Calculations on orthorhombic ZnSb(010) surface (3.9 Å thick film) with HSE06@PBE (remark: doubtful) yield a calculated band gap E_g of 1.41 eV. In experiments on bulk ZnSb (Pbca), the band gap is 0.56 eV.
With HSEsol, we obtain for a 2D form of hexagonal As1 B1 in P6₃/mmc, hexagonal (3 layers thick) a calculated band gap E_g of 0.38 eV. Measurements on bulk As1 B1 (zincblende, F-43m) find a band gap of 1.82 eV.